First-principles data

Crystal	Space group	Theory	Remark	Mixing energy relative to CdS and CdSe in the F-43m structure [meV/atom]
Cd2SeS	P-4m2	PBE	-	6.040
Cd4SeS3	P-43m	SCAN	doubtful: it includes the strain energy of another functional's geometry	4.477